DFT results

At the r2SCAN level, Sc2TaRh5B2 in P4/mbm shows an interband ε2 (3 eV) of 19 and an interband ε2 (5 eV) of 15.
According to r2SCAN, CaMg2Ga in Cmcm, #63 has an interband ε2 (0.5 eV) of 19, an interband ε2 (0.75 eV) of 23, an interband ε2 (1 eV) of 23, an interband ε2 (1.25 eV) of 33, an interband ε2 (1.5 eV) of 46 and an interband ε2 (2 eV) of 26.